{"formula": "Li2TlAsS4", "sg": "I-42m", "case": "(100) surface, 6.6 Å film", "xc": "HSE06", "mean distance to the nearest neighbour [Å]": 2.358, "distance between the film's outermost nuclei [Å]": 5.833, "shortest distance between two atoms [Å]": 2.137}
{"formula": "TiTaWAl intermetallic", "case": "(110) surface slab, t ≈ 12 Å, outermost Al atoms replaced with Ag", "xc": "PBEsol", "mean distance to the nearest neighbour [Å]": 2.683, "height between the outermost atoms [Å]": 9.345, "distance from a replaced site to the nearest atom of the rest of the film [Å]": 2.789}
{"formula": "MgSc2Au2", "sg": "P4/mbm", "case": "(100) surface, 15.3 Å film", "xc": "r2SCAN", "mean distance to the nearest neighbour [Å]": 2.785, "distance between the film's outermost nuclei [Å]": 13.72, "shortest distance between two atoms [Å]": 2.734}
{"formula": "CePtIn", "sg": "P-62m", "case": "(10-10) surface, 6.5 Å film", "xc": "PBEsol", "mean distance to the nearest neighbour [Å]": 2.810, "distance between the film's outermost nuclei [Å]": 5.045, "shortest distance between two atoms [Å]": 2.720}
{"formula": "tetragonal yttrium scandium telluride (YScTe)", "sg": "P4/nmm, tetragonal", "case": "(1 0 0) face, slab thickness = 12.6 Å", "xc": "r2SCAN", "mean distance to the nearest neighbour [Å]": 3.059, "distance between the film's outermost nuclei [Å]": 10.94, "shortest distance between two atoms [Å]": 3.005}
{"formula": "hafnium tungsten titanium oxide (HfWTi₂O₈)", "case": "(100) surface slab, ~10 Å thick ({100} of the parent tetragonal lattice), outermost O replaced by S", "xc": "PBEsol", "mean distance to the nearest neighbour [Å]": 1.979, "height between the outermost atoms [Å]": 10.52, "distance from a replaced site to the nearest atom of the rest of the film [Å]": 2.187}
{"formula": "orthorhombic yttrium silver selenide (Y₂AgSe)", "sg": "Cmcm, orthorhombic", "case": "(0 0 1) face, slab thickness = 8.3 Å", "xc": "r2SCAN", "mean distance to the nearest neighbour [Å]": 2.860, "distance between the film's outermost nuclei [Å]": 6.465, "shortest distance between two atoms [Å]": 2.798}
{"formula": "BaHfS3", "sg": "Pnma", "case": "(001) surface, 3.5 Å film", "xc": "PBEsol", "mean distance to the nearest neighbour [Å]": 2.551, "distance between the film's outermost nuclei [Å]": 2.122, "shortest distance between two atoms [Å]": 2.392}
{"formula": "Sn2HgBi2", "sg": "P-1", "case": "(100) surface, 17.6 Å film", "xc": "PBEsol", "mean distance to the nearest neighbour [Å]": 3.062, "distance between the film's outermost nuclei [Å]": 16.92, "shortest distance between two atoms [Å]": 3.030}
{"formula": "tetragonal CaMgZn₂Al intermetallic", "sg": "I4̄m2, tetragonal", "case": "(1 0 0) face, slab thickness = 12.6 Å", "xc": "r2SCAN", "mean distance to the nearest neighbour [Å]": 2.652, "distance between the film's outermost nuclei [Å]": 10.60, "shortest distance between two atoms [Å]": 2.430}
{"formula": "hexagonal indium gallium germanide (In₃Ga₄Ge₂)", "sg": "P6̄2m, hexagonal", "case": "(101̄0) face, slab thickness = 18.8 Å", "xc": "r2SCAN", "mean distance to the nearest neighbour [Å]": 2.774, "distance between the film's outermost nuclei [Å]": 17.58, "shortest distance between two atoms [Å]": 2.610}
{"formula": "rhombohedral ordered Cd₀.₅Hg₀.₅S(112̄0) surface", "sg": "R3m, rhombohedral", "case": "slab thickness = 8.3 Å", "xc": "r2SCAN", "mean distance to the nearest neighbour [Å]": 2.487, "distance between the film's outermost nuclei [Å]": 6.750, "shortest distance between two atoms [Å]": 2.479}
{"formula": "LiBaBi", "sg": "P63/mmc", "case": "(11-20) surface, 5.0 Å film", "xc": "HSE06", "mean distance to the nearest neighbour [Å]": 2.963, "distance between the film's outermost nuclei [Å]": 2.696, "shortest distance between two atoms [Å]": 2.696}
{"formula": "tetragonal hafnium iron germanide (HfFe₄Ge₆)", "sg": "I4̄2m, tetragonal", "case": "(0 0 1) face, slab thickness = 8.6 Å", "xc": "r2SCAN", "mean distance to the nearest neighbour [Å]": 2.382, "distance between the film's outermost nuclei [Å]": 7.730, "shortest distance between two atoms [Å]": 2.260}
{"formula": "Cd3Zn2S5", "sg": "C2", "case": "(100) surface, 8.9 Å film", "xc": "HSE06", "mean distance to the nearest neighbour [Å]": 2.308, "distance between the film's outermost nuclei [Å]": 9.074, "shortest distance between two atoms [Å]": 2.129}
{"formula": "tetragonal aluminum molybdenum oxide (Al₂MoO₆)", "sg": "P4₂/mnm, tetragonal", "case": "(0 0 1) face, slab thickness = 8.6 Å", "xc": "HSE06", "mean distance to the nearest neighbour [Å]": 1.801, "distance between the film's outermost nuclei [Å]": 7.096, "shortest distance between two atoms [Å]": 1.733}